Calculated properties

Compound & Space group & Case & Theory & Result \\
\hline
GaB12C2 & R-3m & +2.4% uniaxial strain along [0001] & MACE-MPA-0 (machine-learned potential) & E$_{strained}$ − E$_{unstrained}$ 5.625 meV/atom; applied uniaxial stress (σ > 0 for tension) 9.460 GPa \\
SnSiO$_4$ & Cmmm & under biaxial strain of -1.5% in the (001) plane & LDA & E$_{strained}$ − E$_{unstrained}$ 6.244 meV/atom; mean in-plane normal stress in the tension-positive convention -7.118 GPa \\
CoNi3Si8 & C2/m & +1.5% biaxial strain in the (010) plane, other dimensions held & GFN1-xTB (tight binding) & E$_{strained}$ − E$_{unstrained}$ 4.751 meV/atom; mean in-plane normal stress in the tension-positive convention 3.110 GPa \\
LaNdCuO$_4$ & I4mm & under uniaxial strain of -2.4% in the [110] direction, other dimensions fixed & MACE-MPA-0 (machine-learned potential) & E$_{strained}$ − E$_{unstrained}$ 7.256 meV/atom; applied uniaxial stress (σ > 0 for tension) -6.883 GPa \\
CaCl$_2$ & - & two-dimensional crystal, +2.4% equibiaxial in-plane strain & r2SCAN & E$_{strained}$ − E$_{unstrained}$ 4.551 meV/atom; average in-plane stress (tensile positive) 0.732 N/m \\
rutile WO2 & P42/mnm & -2.4% biaxial strain in the (001) plane & LDA & E$_{strained}$ − E$_{unstrained}$ 28.95 meV/atom; mean in-plane normal stress in the tension-positive convention -17.76 GPa \\
GeSi$_7$ & P$\bar{4}$m2 & under biaxial strain of -3% in the (001) plane & revPBE & E$_{strained}$ − E$_{unstrained}$ 20.15 meV/atom; mean in-plane normal stress in the tension-positive convention -5.282 GPa \\
W$_2$MoSi$_6$ & C222 & under biaxial strain of +1.6% in the (100) plane, other dimensions fixed & PBEsol & E$_{strained}$ − E$_{unstrained}$ 11.75 meV/atom; mean in-plane normal stress in the tension-positive convention 8.618 GPa \\
Sr2CuO3 & Immm & +1.5% uniaxial strain along [010], other dimensions held & SevenNet-0 (machine-learned potential) & E$_{strained}$ − E$_{unstrained}$ 1.735 meV/atom; applied uniaxial stress (σ > 0 for tension) 2.453 GPa \\
Pb$_3$Se$_2$Te & P$\bar{3}$m1 & under biaxial strain of +1.5% in the (0001) plane & r2SCAN & E$_{strained}$ − E$_{unstrained}$ 2.964 meV/atom; mean in-plane normal stress in the tension-positive convention 1.032 GPa \\
alpha-quartz SiO2 & P3221 & -4.5% biaxial strain in the (0001) plane, other dimensions held & PBEsol & E$_{strained}$ − E$_{unstrained}$ 16.16 meV/atom; mean in-plane normal stress in the tension-positive convention -4.455 GPa \\
LaYO$_3$ & P$\bar{3}$m1 & under biaxial strain of +3% in the (0001) plane, other dimensions fixed & PET-OMat-S (machine-learned potential) & E$_{strained}$ − E$_{unstrained}$ 26.27 meV/atom; mean in-plane normal stress in the tension-positive convention 8.586 GPa \\
8H-SiC & P63mc & +1% biaxial strain in the (0001) plane & PET-MAD-S 1.6 (machine-learned potential) & E$_{strained}$ − E$_{unstrained}$ 3.479 meV/atom; mean in-plane normal stress in the tension-positive convention 5.293 GPa \\
BaPbTi$_2$O$_6$ & Amm2 & uniaxial strain ε = +1.6% along [001] & MACE-MPA-0 (machine-learned potential) & E$_{strained}$ − E$_{unstrained}$ 1.078 meV/atom; applied uniaxial stress (σ > 0 for tension) 1.550 GPa \\
Zr3Ge3N8 & R3 & -1% biaxial strain in the (0001) plane & PBEsol & E$_{strained}$ − E$_{unstrained}$ 2.325 meV/atom; mean in-plane normal stress in the tension-positive convention -2.833 GPa \\
monoclinic ZrO$_2$ & P2$_1$/c & uniaxial strain ε = +1% along [010] & PBEsol & E$_{strained}$ − E$_{unstrained}$ 0.827 meV/atom; applied uniaxial stress (σ > 0 for tension) 2.474 GPa \\
Ta$_2$Nb$_4$AsP$_5$ & Cm & uniaxial strain ε = +1% along [001] & PBE & E$_{strained}$ − E$_{unstrained}$ 0.943 meV/atom; applied uniaxial stress (σ > 0 for tension) 2.058 GPa \\
hexagonal Na$_3$Sb & P6$_3$/mmc & under biaxial strain of +2.4% in the (11$\bar{2}$0) plane, other dimensions fixed & PBEsol & E$_{strained}$ − E$_{unstrained}$ 3.276 meV/atom; mean in-plane normal stress in the tension-positive convention 1.087 GPa \\
In3GaN3As & P3m1 & +2% biaxial strain in the (11-20) plane, other dimensions held & PBEsol & E$_{strained}$ − E$_{unstrained}$ 8.972 meV/atom; mean in-plane normal stress in the tension-positive convention 4.276 GPa \\
TiSi7C8 & P3m1 & -4.5% biaxial strain in the (0001) plane & LDA & E$_{strained}$ − E$_{unstrained}$ 83.77 meV/atom; mean in-plane normal stress in the tension-positive convention -30.51 GPa \\
rutile GeO2 & P42/mnm & -3% biaxial strain in the (001) plane & SevenNet-0 (machine-learned potential) & E$_{strained}$ − E$_{unstrained}$ 17.26 meV/atom; mean in-plane normal stress in the tension-positive convention -9.914 GPa \\
cubic SrTiO$_3$ & - & under biaxial strain of -0.75% in the (001) plane & PET-MAD-S 1.6 (machine-learned potential) & E$_{strained}$ − E$_{unstrained}$ 1.613 meV/atom; mean in-plane normal stress in the tension-positive convention -2.911 GPa \\
CdInAlO$_4$ & Imma & under biaxial strain of -1.2% in the (001) plane & PET-OMat-S (machine-learned potential) & E$_{strained}$ − E$_{unstrained}$ 1.860 meV/atom; mean in-plane normal stress in the tension-positive convention -1.966 GPa \\
elpasolite Cs$_2$LiLaCl$_6$ & - & under +1.5% shear between [001] and [110] & PET-OMAD-S (machine-learned potential) & E$_{strained}$ − E$_{unstrained}$ -1.395 meV/atom; shear stress component -0.170 GPa \\
W$_4$Se$_5$Te$_3$ & P3m1 & under uniaxial strain of -1.5% in the [1$\bar{1}$00] direction, other dimensions fixed & SevenNet-0+D3(BJ) (machine-learned potential) & E$_{strained}$ − E$_{unstrained}$ 1.972 meV/atom; applied uniaxial stress (σ > 0 for tension) -1.970 GPa \\
YInN$_2$ & P2$_1$/m & under biaxial strain of +3% in the (010) plane, other dimensions fixed & PBEsol & E$_{strained}$ − E$_{unstrained}$ 26.86 meV/atom; mean in-plane normal stress in the tension-positive convention 9.920 GPa \\
Nb$_3$Sb & Pm$\bar{3}$n & uniaxial strain ε = +1% along [110] & PBE & E$_{strained}$ − E$_{unstrained}$ 1.156 meV/atom; applied uniaxial stress (σ > 0 for tension) 2.034 GPa \\
TiGeSi2N4O2 & P1 & +2.4% uniaxial strain along [010] & MACE-MPA-0 (machine-learned potential) & E$_{strained}$ − E$_{unstrained}$ 3.547 meV/atom; applied uniaxial stress (σ > 0 for tension) 3.541 GPa \\
HfTiO$_4$ & P2/c & under biaxial strain of +1.6% in the (001) plane, other dimensions fixed & PBE & E$_{strained}$ − E$_{unstrained}$ 7.780 meV/atom; mean in-plane normal stress in the tension-positive convention 6.617 GPa \\
InCuGa$_2$O$_4$ & P$\bar{6}$m2 & under +1.12% shear between [0001] and [11$\bar{2}$0] & r2SCAN & E$_{strained}$ − E$_{unstrained}$ 0.192 meV/atom; shear stress component 0.468 GPa \\
Hf$_5$C$_2$N$_3$ & R$\bar{3}$m & under biaxial strain of +2.4% in the (0001) plane, other dimensions fixed & MACE-MPA-0 (machine-learned potential) & E$_{strained}$ − E$_{unstrained}$ 26.55 meV/atom; mean in-plane normal stress in the tension-positive convention 13.85 GPa \\
FeCd$_{13}$ & C2/m & uniaxial strain ε = +3% along [010] & PET-OMat-S (machine-learned potential) & E$_{strained}$ − E$_{unstrained}$ 1.262 meV/atom; applied uniaxial stress (σ > 0 for tension) 0.638 GPa \\